Task: estimate the DFT-HSE06 result for Zn2Cd2SeTe3 (C2, monoclinic).
Answer: avg. NN distance at the Se site (4 neighbors) 2.591 Å

Q: What does DFT-r2SCAN give for MgCdHgSe3 (Cm)?
A: The avg. NN distance at the Se site (4 neighbors) is 2.637 Å.